When tungsten in an interstitial position in zinc-blende GaAs (F-43m) (charge +3, spin 3/2, about Td symmetry, nucleus: As with 4 Ga at 2.37 to 2.47 Å, 5.06 Å from the atom with the most spin, mean of 4 alike) is calculated with hybrid DFT (HSE06) (remark: the isotropic part lacks core polarization; in a test radical the isotropic part was over 25% off the all-electron value), the principal ⁷⁵As hyperfine value (smallest in size) is 6.71 MHz, the principal ⁷⁵As hyperfine value (middle in size) is 6.71 MHz and the principal ⁷⁵As hyperfine value (largest in size) is 13.3 MHz.